{"compound": "indium gallium zinc oxide (ZnInGaO4)", "space_group": "R3m", "system": "Ta dopant on a Ga site, single-mode RTA at T = 300 K, ordered approximant, net defect charge +2 e, 1×10²⁶ defects/m³, e-ph scattering omitted", "method": "r2SCAN + T-matrix and Boltzmann transport", "remark": "this method missed its lab check on dopants that give free carriers; the defect's scattering is probably a little low; the real, disordered material conducts heat much less well", "MFP at the 50% point of the phonon thermal conductivity accumulation function [nm]": 190}